Q: What does HSE06 hybrid DFT give for a complex of a H interstitial defect and a C dopant on an O site in alpha-quartz SiO<sub>2</sub> (charge 0, spin 1/2, about C1 symmetry, nucleus: H with 1 C at 1.08 Å, part of the defect, 1.08 Å from the atom with the most spin)?
A: The A<sub>iso</sub>(¹H) is -55.3 MHz, the ¹H dipolar hyperfine coupling T (A∥ = a<sub>iso</sub> + 2T) is -17.9 MHz, the N↑ − N↓ in the atom's Voronoi cell is 0.068 electrons, the s contribution to the site's PAW-sphere spin magnetisation is -0.013 electrons and the p contribution to the site's PAW-sphere spin magnetisation is 0.006 electrons.

Task: estimate the HSE06 hybrid DFT result for a complex of a H interstitial defect and a C dopant on a N site in AlN (charge -1, spin 1/2, about Cs symmetry, nucleus: H with 1 C at 1.76 Å and 1 Al at 1.80 Å, part of the defect and with the most spin) (remark: this charge is never the stable one).
Answer: A<sub>iso</sub>(¹H) 698 MHz, ¹H dipolar hyperfine coupling T (A∥ = a<sub>iso</sub> + 2T) 6.12 MHz, N↑ − N↓ in the atom's Voronoi cell 0.395 electrons, s contribution to the site's PAW-sphere spin magnetisation 0.181 electrons and p contribution to the site's PAW-sphere spin magnetisation 0.005 electrons

Task: estimate the r²SCAN on HSE06 geometries result for N on O's site next to interstitial H in Si2N2O (space group Cmc21) (charge +1, spin 1/2, about Cs symmetry, nucleus: H with 1 N at 1.03 Å, part of the defect, 1.03 Å from the atom with the most spin).
Answer: A<sub>iso</sub>(¹H) -34.1 MHz, ¹H dipolar hyperfine coupling T (A∥ = a<sub>iso</sub> + 2T) 17.6 MHz and N↑ − N↓ in the atom's Voronoi cell 0.020 electrons

Q: What does HSE06 hybrid DFT give for a complex of a H interstitial defect and a Ge dopant on a Si site in 4H-SiC (space group P6<sub>3</sub>mc) (4H polytype, charge 0, spin 1/2, on the quasi-cubic site of Si, about Cs symmetry, nucleus: H with 3 Si at 1.93 to 1.95 Å and 3 C at 2.09 to 2.12 Å, part of the defect and with the most spin) (remark: this charge is never the stable one)?
A: The A<sub>iso</sub>(¹H) is 1062 MHz, the ¹H dipolar hyperfine coupling T (A∥ = a<sub>iso</sub> + 2T) is -0.44 MHz, the N↑ − N↓ in the atom's Voronoi cell is 0.487 electrons, the s contribution to the site's PAW-sphere spin magnetisation is 0.277 electrons and the p contribution to the site's PAW-sphere spin magnetisation is 0.002 electrons.